Simulation summary

We ran r2SCAN on Sr3PtAu (Cmmm) and found that its nearest neighbours (Sr–Pt) is 2.96 Å and its nearest neighbours (Sr–Au) is 3.15 Å.